DFT results

r²SCAN-D4//ωB97X-D3(BJ) gives the gas-phase dissociative electron attachment e⁻ + Mo(tBu)Cl5 → Mo(tBu)Cl4⁻ + Cl (remark: not checked against measurements; the neutral has a lower form) a thermochemical threshold at 0 K of -1.71 eV.

PBE0-D3(BJ)//ωB97X-D3(BJ) predicts that the gas-phase dissociative ionization e⁻ + GaMe2(CH2SiMe3) → GaMe2 + CH2SiMe3⁺ (rearranged) + 2 e⁻ (remark: not checked against measurements) has a thermochemical threshold at 0 K of 9.59 eV.

ωB97M-V//ωB97X-D3(BJ) predicts that the reaction ZrCl₄(CO)(g) + e⁻ → ZrCl₄⁻(g) + CO(g) (remark: not checked against measurements) has a thermochemical threshold at 0 K of -1.46 eV.

ωB97M-V//ωB97X-D3(BJ) predicts that the gas-phase dissociative electron attachment e⁻ + PdCl2(PMe3) → PdCl2⁻ + PMe3 (remark: not checked against measurements; far from the other functionals) has a thermochemical threshold at 0 K of -1.18 eV.

ωB97M-V//ωB97X-D3(BJ) gives GeBr₃⁻ formation by electron attachment to gas-phase GeHBr₃ with loss of a neutral hydrogen atom (remark: not checked against measurements) a thermochemical threshold at 0 K of -0.74 eV.

r²SCAN-D4//ωB97X-D3(BJ) predicts that the gas-phase ion-pair dissociation e⁻ + MoCl₅(OH) → MoCl₄(OH)⁺ + Cl⁻ + e⁻ (remark: not checked against measurements) has a thermochemical threshold at 0 K of 6.81 eV.

r²SCAN-D4//ωB97X-D3(BJ) gives the gas-phase ion-pair formation e⁻ + CF2=CFCH=CH2 → CF2CFCHCH⁺ (rearranged) + H⁻ + e⁻ (parent molecule: 1,1,2-trifluoro-1,3-butadiene) (remark: not checked against measurements) a thermochemical threshold at 0 K of 11.06 eV.

ωB97M-V//ωB97X-D3(BJ) gives the gas-phase ion-pair formation e⁻ + Hthd → (CH3)3CC(O)CHC(OH)C(CH2)(CH3)2⁺ (rearranged) + H⁻ + e⁻ (parent molecule: 2,2,6,6-tetramethyl-3,5-heptanedione (enol)) (remark: not checked against measurements) a thermochemical threshold at 0 K of 8.71 eV.

PBE0-D3(BJ)//ωB97X-D3(BJ) gives the gas-phase dissociative ionization e⁻ + GeCl3(NHtBu) → GeCl2(NHtBu) + Cl⁺ + 2 e⁻ (remark: not checked against measurements) a thermochemical threshold at 0 K of 16.74 eV.

PBE0-D3(BJ)//ωB97X-D3(BJ) gives the gas-phase dissociative ionization e⁻ + Ru(allyl)Cl(CO)3 → Ru(allyl)Cl(CO)2 + CO⁺ + 2 e⁻ (remark: not checked against measurements) a thermochemical threshold at 0 K of 15.60 eV.

PBE0-D3(BJ)//ωB97X-D3(BJ) gives the loss of H⁻ from GaH₃(OH₂) on gas-phase electron attachment to leave neutral GaH₂(OH₂) (remark: not checked against measurements) a thermochemical threshold at 0 K of 2.77 eV.

r²SCAN-D4//ωB97X-D3(BJ) gives dissociative attachment (e + TiCl → Ti + Cl⁻, gas phase) (remark: not checked against measurements; a ground state's spin is unsure) a thermochemical threshold at 0 K of 1.58 eV.

PBE0-D3(BJ)//ωB97X-D3(BJ) gives the gas-phase ion-pair formation e⁻ + Ir(MeCp)(C2H4) → Ir(MeCp)⁻ + C2H4⁺ + e⁻ (remark: not checked against measurements) a thermochemical threshold at 0 K of 12.25 eV.

ωB97M-V//ωB97X-D3(BJ) predicts that TiClBr₂⁻ formation by electron attachment to gas-phase TiCl₂Br₂ with loss of a neutral chlorine atom (remark: not checked against measurements; unsure, as CCSD(T) disagrees) has a thermochemical threshold at 0 K of 1.23 eV.

r²SCAN-D4//ωB97X-D3(BJ) predicts that Au(OH)(g) + e⁻ → Au(g) + OH⁻(g) (remark: not checked against measurements) has a thermochemical threshold at 0 K of 0.87 eV.

ωB97M-V//ωB97X-D3(BJ) gives the gas-phase dissociative ionization e⁻ + TiF4(NMe3) → TiF4 + NMe3⁺ + 2 e⁻ (remark: not checked against measurements) a thermochemical threshold at 0 K of 8.69 eV.

r²SCAN-D4//ωB97X-D3(BJ) gives the AlCl(AsH₃) + Cl⁺ + 2e⁻ channel in the electron ionization of gas-phase AlCl₂(AsH₃) (remark: not checked against measurements) a thermochemical threshold at 0 K of 16.71 eV.

PBE0-D3(BJ)//ωB97X-D3(BJ) gives the gas-phase ion-pair formation e⁻ + AlCl2(NEtMe) → AlCl2⁻ + NEtMe⁺ (rearranged) + e⁻ (remark: not checked against measurements) a thermochemical threshold at 0 K of 6.80 eV.

r²SCAN-D4//ωB97X-D3(BJ) gives the gas-phase dissociative ionization e⁻ + ZrCl3(NEt2) → ZrCl3 + NEt2⁺ (rearranged) + 2 e⁻ (remark: not checked against measurements) a thermochemical threshold at 0 K of 8.96 eV.

CCSD(T)//ωB97X-D3(BJ) gives the gas-phase dissociative electron attachment e⁻ + SiH(OEt)2 → SiH(OEt)⁻ + OEt (remark: not checked against measurements; a structure keeps a stray imaginary mode) a thermochemical threshold at 0 K of 2.98 eV.

ωB97M-V//ωB97X-D3(BJ) gives the gas-phase ion-pair formation e⁻ + TiPhCl3 → TiCl3⁻ + Ph⁺ + e⁻ (remark: not checked against measurements; far from the other functionals) a thermochemical threshold at 0 K of 8.39 eV.

r²SCAN-D4//ωB97X-D3(BJ) predicts that the gas-phase dissociative electron attachment e⁻ + Re(O)Me → ReMe + O⁻ (remark: not checked against measurements; includes a large, rough spin-orbit shift) has a thermochemical threshold at 0 K of 5.45 eV.

r²SCAN-D4//ωB97X-D3(BJ) predicts that the gas-phase dissociative ionization e⁻ + PhOMe → Ph + OCH3⁺ (rearranged) + 2 e⁻ (parent molecule: anisole) has a thermochemical threshold at 0 K of 11.42 eV.

CCSD(T)//ωB97X-D3(BJ) predicts that the loss of O⁻ from NiOF on gas-phase electron attachment to leave neutral NiF (remark: not checked against measurements; some of this molecule's thresholds have a large triples correction) has a thermochemical threshold at 0 K of 2.77 eV.

ωB97M-V//ωB97X-D3(BJ) gives the gas-phase ion-pair dissociation e⁻ + RuF₃(OH) → RuF₂(OH)⁺ + F⁻ + e⁻ (remark: not checked against measurements; a ground state's spin is unsure) a thermochemical threshold at 0 K of 9.77 eV.

r²SCAN-D4//ωB97X-D3(BJ) predicts that the gas-phase dissociative ionization e⁻ + Ti(iPr)(OMe)3 → Ti(iPr)(OMe)2 + OCH3⁺ (rearranged) + 2 e⁻ (remark: not checked against measurements) has a thermochemical threshold at 0 K of 11.93 eV.

B2GP-PLYP-D3(BJ)//ωB97X-D3(BJ) gives the gas-phase dissociative ionization e⁻ + MoO2(NEt2) → MoO(NEt2) + O⁺ + 2 e⁻ (remark: not checked against measurements) a thermochemical threshold at 0 K of 20.52 eV.

B2GP-PLYP-D3(BJ)//ωB97X-D3(BJ) gives the gas-phase dissociative ionization e⁻ + BH(OEt) → BH + OEt⁺ (rearranged) + 2 e⁻ (remark: not checked against measurements) a thermochemical threshold at 0 K of 11.49 eV.

r²SCAN-D4//ωB97X-D3(BJ) gives the gas-phase dissociative electron attachment e⁻ + ZnHEt → ZnEt⁻ + H (remark: not checked against measurements) a thermochemical threshold at 0 K of 2.54 eV.

B2GP-PLYP-D3(BJ)//ωB97X-D3(BJ) predicts that the MoCl(OH) + Cl⁺ + 2e⁻ channel in the electron ionization of gas-phase MoCl₂(OH) (remark: not checked against measurements) has a thermochemical threshold at 0 K of 17.07 eV.

PBE0-D3(BJ)//ωB97X-D3(BJ) predicts that the gas-phase dissociative ionization e⁻ + AsH2(vinyl) → AsH2⁺ + C2H3 + 2 e⁻ (remark: not checked against measurements) has a thermochemical threshold at 0 K of 12.48 eV.

r²SCAN-D4//ωB97X-D3(BJ) predicts that the loss of Cl⁻ from Hf(SiH₃)Cl₃ on gas-phase electron attachment to leave neutral Hf(SiH₃)Cl₂ (remark: not checked against measurements) has a thermochemical threshold at 0 K of 1.90 eV.